MgCoPd6 (P4/mmm) was studied in r²SCAN, where its imaginary dielectric function ε_2 (interband only) at 3 eV equals 12 and its imaginary dielectric function ε_2 (interband only) at 5 eV equals 5.2. Within r²SCAN, perovskite SrOsO3 (Pnma, no. 62) is found to have a DOS(E_F) (with SOC) of 0.30 per eV per atom. monoclinic Mn2 Sc1 Se6 Tl3 (C2/m, no. 12) was studied in r²SCAN, where its magnetization equals 0.32 T and its spin polarisation P(E_F) equals 88 %. rhombohedral Ir1 Pt1 Te3 (R-3m, no. 166) was studied in r2SCAN+rVV10, where its mean Bader atomic volume of platinum equals 19.7 Å³, its mean Bader atomic volume of iridium equals 20.3 Å³ and its mean Bader atomic volume of tellurium equals 26.2 Å³. cobaltite (CoAsS) was studied in r²SCAN, where its bulk elastic modulus equals 143 GPa. tetragonal Ga4 Mn1 Ru5 (P4/mmm, no. 123) was studied in r²SCAN, where its largest on-site spin moment (sphere-integrated) equals 3.23 μ_B. Within r²SCAN, monoclinic Ba1 Cu1 P2 (P2/m, no. 10) is found to have a bare intraband plasma frequency ħω_p of 2.59 eV, a lowest principal unscreened plasma frequency of 1.30 eV, a lowest plasmon energy ħω_pl of 12.70 eV, a solar absorptivity of the opaque material of 63 %, a visible light transmittance of a 10 nm film of 53 % and a hyperbolic bandwidth of 0.00 eV. Within HSE06, triclinic Cs2 F6 I1 Na1 (P-1, no. 2) is found to have a theoretical minimum direct band gap of 5.01 eV, a bandgap calculated with spin–orbit coupling (SOC) of 4.84 eV and a theoretical lowest direct bandgap including spin-orbit interaction of 4.94 eV. The 99Ru Mössbauer parameters of trigonal Ba12 Ca3 O36 Ru8 Sr1 (P-3m1, no. 164) was studied in r²SCAN, where its ⟨δ⟩ relative to Ru metal equals 0.09 mm/s. monoclinic H2 Na1 O4 P1 (P21/c, no. 14) was studied in r²SCAN, where its mean Bader atomic volume of sodium equals 8.8 Å³, its mean Bader atomic volume of hydrogen equals 1.3 Å³, its mean Bader atomic volume of phosphorus equals 2.9 Å³ and its mean Bader atomic volume of oxygen equals 17.2 Å³. Within r2SCAN+rVV10, monoclinic In1 K3 Se3 (C2/m, no. 12) is found to have a mean Bader atomic volume of potassium of 23.1 Å³, a mean Bader atomic volume of indium of 21.0 Å³ and a mean Bader atomic volume of selenium of 46.6 Å³. Within r2SCAN+SOC, monoclinic H9 N1 O8 P2 (P21/c, no. 14) is found to have a valence-band spin splitting Δ_v of 0.00 meV, a linear spin-splitting coefficient for holes of 0.00 eV Å, a spin-orbit-induced spin splitting in the conduction band of 0.00 meV and a linear spin-splitting coefficient of the conduction band of 0.00 eV Å.